Simulation summary

MS1 run on barium calcium gold arsenide (BaCaAu2As2) (P-3m1, No. 164) (remark: doubtful: it includes the strain energy of another functional's geometry) finished: heat of formation = -1.00 eV per atom
r²SCAN run on Li2TeF6 (P-31m, No. 162) finished: heat of formation = -2.61 eV per atom
r²SCAN run on magnesium platinum gallium germanide (Mg4Pt2GaGe) (P-6m2, No. 187) finished: heat of formation = -0.67 eV per atom
PET-OMAD-S (machine-learned potential) run on In4AlP2As3 (Cm) finished: heat of formation = -0.25 eV per atom